Calculated properties

Rb₃Zr₄Se₈ (space group No. 160) by r2SCAN+rVV10 => magnetic moment per atom 0.00 μB/atom
germanous chloride (GeCl₂) (space group No. 62) by r2SCAN meta-GGA => electron density-of-states effective mass 2.71 m0, m*e along the lightest axis 0.34 m0, maximum directional electron effective mass 3.34 m0, interband spacing to the next-higher band at the electron band edge 0.24 eV, m*_DOS,h 3.82 m0, mh* along the lightest direction 1.77 m0
NaAgBr₂ (space group No. 59) by HSE06 hybrid DFT => theoretical minimum direct band gap 3.65 eV
LiBH4 (space group Cmc21) by DFT (PBEsol) => atomic volume 8.2 Å³/atom